covellite CuS (space group P63/mmc), neutral Cu-on-S antisite (5-fold site), 36-atom cell, Cu-rich | PET-MAD-S 1.6 (machine-learned potential) | ΔEf: 2.91 eV